{"compound": "AB-type thermal ALD process for NiAl (A = Ni(CH₂CHCH₂)₂, B = AlH₃(N(CH₃)₃)) on NiAl(100) with Al termination", "system": "doses: 10 Pa for 2 s then 100 Pa for 10 s, with 5 s purges", "method": "a mean-field microkinetic model on rev-vdW-DF2 (worse than guessing on published processes)", "remark": "this model missed its lab check; growth from the precursor alone may be false; the model has no sink for the precursor's carbon, so any that stays limits growth; saturation is unsure, as dense layers rebuild the surface; by-products leave only because the model's crowding weakens their binding; the cycles deposit an excess of the co-reactant's metal; the co-reactant alone keeps depositing its own metal", "net Al deposition per ALD cycle at 100 °C [atoms/nm²]": 640, "net Ni deposition per ALD cycle at 100 °C [atoms/nm²]": 0.00}
{"compound": "RuAl thermal ALD on Al/Ru-terminated RuAl(110) using RuF₅ followed by Al(CH₃CH(CH₂)CH₃)3", "system": "doses: 10 Pa for 2 s then 100 Pa for 10 s, with 5 s purges", "method": "a mean-field microkinetic model on RPBE//rev-vdW-DF2 (worse than guessing on published processes)", "remark": "this model missed its lab check; no growth of RuAl, with solid AlF3 favoured; that may be false, as this functional puts deposition too far uphill", "net Al deposition per ALD cycle at 100 °C [atoms/nm²]": 0.00, "net Ru deposition per ALD cycle at 100 °C [atoms/nm²]": 0.00}
{"compound": "ZrI₄/AlI₃/H₂ thermal ALD of ZrAl₃ on Al-terminated D0₂₃ ZrAl₃(110)", "system": "doses: 10 Pa for 2 s then 100 Pa for 10 s then 100 Pa for 10 s, with 5 s purges", "method": "a mean-field microkinetic model on rev-vdW-DF2 (worse than guessing on published processes)", "remark": "this model missed its lab check; saturation is unsure, as dense layers rebuild the surface; no growth of ZrAl3; that may be false, as this functional puts deposition too far uphill", "net Al deposition per ALD cycle at 200 °C [atoms/nm²]": 0.00, "net Zr deposition per ALD cycle at 200 °C [atoms/nm²]": 0.00}
{"compound": "thermal ALD of CuAl2 on Al-terminated θ-CuAl2(001) from Cu(dmap)2, then AlH(CH3)2", "system": "doses: 10 Pa for 2 s then 100 Pa for 10 s, with 5 s purges, dmap: 1-dimethylamino-2-propoxide", "method": "a mean-field microkinetic model on rev-vdW-DF2 (worse than guessing on published processes)", "remark": "this model missed its lab check; the precursor already loosens a ligand as it lands; the model has no sink for the precursor's carbon, so any that stays limits growth; saturation is unsure, as dense layers rebuild the surface; no growth of CuAl2, with solid Al2O3 favoured; that may be false, as this functional puts deposition too far uphill; the co-reactant alone keeps depositing its own metal", "net Al deposition per ALD cycle at 100 °C [atoms/nm²]": 0.0054}
{"compound": "thermal ALD of Ni2Al3 on Al-terminated Ni2Al3(10-11) from Ni(CO)4, then Al(CH3CH(CH2)CH3)3", "system": "doses: 10 Pa for 2 s then 100 Pa for 10 s, with 5 s purges", "method": "a mean-field microkinetic model on RPBE//rev-vdW-DF2 (worse than guessing on published processes)", "remark": "this model missed its lab check; growth from the precursor alone may be false; the model has no sink for the precursor's carbon, so any that stays limits growth; no growth of Ni2Al3; that may be false, as this functional puts deposition too far uphill; not yet steady", "net Al deposition per ALD cycle at 200 °C [atoms/nm²]": 0.00, "net Ni deposition per ALD cycle at 200 °C [atoms/nm²]": 0.040, "net Al deposition per ALD cycle at 400 °C [atoms/nm²]": 0.018, "net Ni deposition per ALD cycle at 400 °C [atoms/nm²]": 0.13}